Computed values

iron interstitial in amorphous Al₂O₃, charge state +1, averaged over the lowest-energy site in each cell by r2SCAN meta-GGA (remark: this method missed its lab check; a learned potential made the glass) -> nearest-neighbour distance from Fe 1.98 Å
BAs (boron monoarsenide) (F4̄3m), B-site Fe in the core of the 90° B-core Shockley partial, Burgers vector 1/6⟨112⟩, line along ⟨110⟩, glide plane (111), core structure: glide set, with the double-period reconstruction, one defect per 13.5 Å of line by r2SCAN meta-GGA -> shortest interatomic distance from Fe in the bulk crystal (charge state -1) 2.26 Å, Löwdin atomic charge on Fe in the bulk (q = -1) 0.81 e, Hirshfeld moment on the Fe atom in the bulk crystal (q = -1) 3.03 Bohr magnetons